Q: What does r2SCAN+U+rVV10 give for CrOCl (No. 59)?
A: The area-normalized exfoliation energy is 15.0 meV Å⁻² and the non-dispersion part of the exfoliation energy is 2.3 meV Å⁻².

Q: What does PBE bands matched to HSE06, with golden-rule ionisation and PBE phonon scattering in an energy-diffusion equation give for Ga2AsP (thickness 1.13 um, dopant conc. 1E+15 cm-3)?
A: The electric field for a hole ionisation coefficient of 10⁴ cm⁻¹ is 0.420 MV/cm.

Q: What does LDA give for HfN electrode on a HfO2/SiO2 dielectric bilayer (1.8 nm/0.7 nm) with the oxygen plane containing 1 nitrogen and the second plane containing 2 oxygen?
A: The Vth is -0.0820 V, the common logarithm of the gate leakage current per unit area is -2.26 A/cm², the channel sheet density Ns is 12.5 10¹²/cm², the effective work function (EWF) is 4.12 eV and the W_sep is 6.33 J m-2.

Q: What does r2SCAN give for GeO2 (No. 62)?
A: The ρ_calc is 5.75 g/cc, the E_compound − E_competing phases is 65 meV atom⁻¹ and the crystal binding energy relative to isolated atoms is 4.94 eV per atom.
When GeO2 (amorphous) is measured, the density is 3.63 g/cm³ (290 K). When GeO2 (phase not stated) is measured, the cohesive energy is 5.01 eV per atom (heats of formation).